| Formula | Functional | Remark | Bond dissociation enthalpy at 298 K [kJ/mol] |
|---|---|---|---|
| gas-phase reaction ZnMe(vinyl) → ZnMe + vinyl | ωB97M(2)//PBE0-D3(BJ) | not checked against measurements | 346.6 |